DFT results

Al2AsGa2Sb3 (space group Cm), (010) facet, film 8.5 angstroms in thickness by rMS-RPBEl (remark: doubtful: it includes the strain energy of another functional's geometry) → surface energy 0.5 J/m2
CoNi2Al2 (space group I4/mmm), (001) surface, 21.5 Å film by HISS (remark: doubtful: it includes the strain energy of another functional's geometry) → surface energy 2.3 J/m2
AgAsO3 (space group R-3), (11-20) facet, film 9.8 angstroms in thickness by LDA (remark: doubtful: it includes the strain energy of another functional's geometry) → surface energy 0.8 J/m2
Ta5Pt (space group Cmmm), (100) surface, 10.0 Å film by r2SCAN → surface energy 3.0 J/m2